Simulation summary

harmonic transition-state theory on r2SCAN+rVV10//rev-vdW-DF2 gives the reaction Ti(N(CH3)2)4* → Ti(N(CH3)2)3* + N(CH3)2* on Si-terminated TiSi(210) (axes b < c < a) (remark: the same calculation in rev-vdW-DF2 missed its lab check on barriers; the barrier may be too low, as DFT didn't follow the whole path) a log10 of the rate constant of the forward reaction in s⁻¹ at 200 °C of 11.7, a log10 of the rate constant of the forward reaction in s⁻¹ at 300 °C of 11.7, a log10 of the rate constant of the forward reaction in s⁻¹ at 400 °C of 11.7, a log₁₀(k_−1/s⁻¹), reverse step, per site with θ = 1 for each reacting adsorbate, T = 300 °C of 4.3 and a log10 of the probability of reaction per surface impingement from the gas at 300 °C of 0.0.

harmonic transition-state theory on RPBE//rev-vdW-DF2 gives the reaction NH3* → NH2* + H* on Ru(0001) precovered with 1.3 (Cp) per nm² (1.59 nm² cell) a log10 of the rate constant of the forward reaction in s⁻¹ at 200 °C of 1.3, a log10 of the rate constant of the forward reaction in s⁻¹ at 300 °C of 3.3, a log10 of the rate constant of the forward reaction in s⁻¹ at 400 °C of 4.8 and a log₁₀(k_−1/s⁻¹), reverse step, per site with θ = 1 for each reacting adsorbate, T = 300 °C of 2.1.